1. ordered Ga₀.₁₂₅Al₀.₈₇₅As [P4̄m2, #115], (001) biaxial strain, ε∥ = +3%, ε⊥ = 0: PET-OMat-S+D3(BJ) (machine-learned potential) strain-induced change in total energy 19.56 meV/atom, average of the two in-plane principal stresses (tension taken as positive) 4.306 GPa
2. Ti3Mo3C2N4 [P-3m1], +3.6% shear strain between [11-20] and [1-100]: PET-OMat-S (machine-learned potential) strain-induced change in total energy 6.110 meV/atom, shearing stress 5.341 GPa
3. YTaAg₃Ga₃ [P4̄m2, #115], +0.5% (110) biaxial strain: DFT-PBEsol strain-induced change in total energy 0.461 meV/atom, average of the two in-plane principal stresses (tension taken as positive) 0.819 GPa
4. Pb₂ZrTiO₆ [I4mm, #107], +1% uniaxial deformation along [100]: DFT-PBE strain-induced change in total energy 0.623 meV/atom, stress along the uniaxial loading direction (positive for tension) 1.401 GPa
5. HfZrO4 [I41/a], +2% biaxial strain in the (001) plane: DFT-PBE strain-induced change in total energy 14.42 meV/atom, average of the two in-plane principal stresses (tension taken as positive) 10.07 GPa
6. Ge3Si [P-4m2], +4.5% shear strain between [100] and [001]: GFN1-xTB (tight binding) strain-induced change in total energy 6.603 meV/atom, shearing stress 1.977 GPa
7. ordered InSe₀.₇₅S₀.₂₅ [P3m1, #156], +2.25% shear deformation between [112̄0] and [0001]: r2SCAN+D3(BJ) strain-induced change in total energy 0.397 meV/atom, shearing stress 0.201 GPa
8. ScCu₂InO₄ [C2/m, #12], -2% (001) biaxial strain: PET-OMAD-S (machine-learned potential) strain-induced change in total energy 7.877 meV/atom, average of the two in-plane principal stresses (tension taken as positive) -4.620 GPa